At the ωB97X-D3(BJ) level, the reactant complex of the gas-phase protolysis Ni(tmeda)Cl2 + CH3CH(CH3)OH → Ni(CH3CH(CH3)O)(tmeda)Cl + HCl (triplet; tmeda: tetramethylethylenediamine) shows a H-Cl distance (bond that the reaction forms) of 2.29 Å and a H-Cl Mayer bond order (bond that the reaction forms) of 0.09.
At the ωB97X-D3(BJ) level, the product complex of the gas-phase protolysis MoCp2Cl2 + HI → MoCp2ClI + HCl (singlet) shows a H-Cl distance (bond that the reaction forms) of 1.31 Å and a H-Cl Mayer bond order (bond that the reaction forms) of 0.87.
According to ωB97X-D3(BJ), the transition state of the gas-phase protolysis VOCl3 + H2O2 → VO(OOH)Cl2 + HCl (singlet path) has a H-Cl distance (forming bond) of 1.46 Å and a H-Cl Mayer bond order (forming bond) of 0.62.
According to ωB97X-D3(BJ), the prereaction complex for gas-phase formation of Sn(CH3S)Cl and HCl from SnCl2 and CH3SH by protonolysis (singlet spin state) has a H-Cl distance (bond that the reaction forms) of 3.24 Å and a H-Cl Mayer bond order (bond that the reaction forms) of 0.00.
At the ωB97X-D3(BJ) level, the YCl3···HN(CH3)2 reactant complex on the gas-phase protonolysis pathway to Y(N(CH3)2)Cl2 + HCl (singlet spin state) shows a H-Cl distance (bond that the reaction forms) of 3.64 Å and a H-Cl Mayer bond order (bond that the reaction forms) of 0.00.
At the ωB97X-D3(BJ) level, the transition state of the gas-phase protolysis CrO2Cl2 + (CH3)2NNH2 → CrO2(CH3N(CH3)NH)Cl + HCl (singlet reaction channel) shows a H-Cl distance (forming bond) of 1.80 Å and a H-Cl Mayer bond order (forming bond) of 0.37.
At the ωB97X-D3(BJ) level, the prereaction complex for gas-phase formation of Ru(OH)2(CO)3 and HCl from Ru(OH)Cl(CO)3 and H2O by protonolysis (singlet spin state) shows a H-Cl distance (bond that the reaction forms) of 2.57 Å and a H-Cl Mayer bond order (bond that the reaction forms) of 0.04.
At the ωB97X-D3(BJ) level, the proton-transfer transition state of the gas-phase ligand exchange VCl4 + CH3CH(CH3)OH → V(CH3CH(CH3)O)Cl3 + HCl (S = 1/2 pathway) shows a H-Cl distance (forming bond) of 1.49 Å and a H-Cl Mayer bond order (forming bond) of 0.58.
According to ωB97X-D3(BJ), the PtCl2(CO)2 + SiHCl3 → Pt(SiCl3)Cl(CO)2 + HCl silylation transition state in the gas phase (step 1 of 2 on the singlet surface) has a H-Cl distance (bond that the reaction forms) of 2.83 Å and a H-Cl Mayer bond order (bond that the reaction forms) of 0.00.
According to ωB97X-D3(BJ), the exit-channel complex of the protolysis GeCl2(NH2)2(g) + NH3(g) → GeCl(NH2)3(g) + HCl(g) (singlet spin state) has a H-Cl distance (bond that the reaction forms) of 1.35 Å and a H-Cl Mayer bond order (bond that the reaction forms) of 0.83.
According to ωB97X-D3(BJ), the TiCl4···CH3C(O)OH reactant complex on the gas-phase protonolysis pathway to Ti(CH3C(O)O)Cl3 + HCl (singlet spin state) has a H-Cl distance (bond that the reaction forms) of 2.11 Å and a H-Cl Mayer bond order (bond that the reaction forms) of 0.14.
At the ωB97X-D3(BJ) level, the transition state of the gas-phase protolysis SiCl(OH)3 + H2O → Si(OH)4 + HCl (singlet path) shows a H-Cl distance (forming bond) of 2.13 Å and a H-Cl Mayer bond order (forming bond) of 0.12.
At the ωB97X-D3(BJ) level, the InH2Cl + H2 → InH3 + HCl TS (protolysis, gas phase) (singlet reaction channel) shows a H-Cl distance (forming bond) of 1.48 Å and a H-Cl Mayer bond order (forming bond) of 0.56.